ordered Hf0.5Zr0.5SSe (Pm, No. 6) was studied in PBEsol (remark: doubtful: it includes the strain energy of another functional's geometry), where its E_f equals -1.52 eV per atom.
Within r2SCAN+D3(BJ)-ATM, ScYInGaN4 (R-3m) (2 + 2 superlattice) is found to have a theoretical E_gap of 1.18 eV.